First-principles data

At the r²SCAN+rVV10 level, Bi2Pt2Sr (P2_1/m) (remark: with spin-orbit coupling) shows a ΔE vs. competing phases of 50 meV per atom.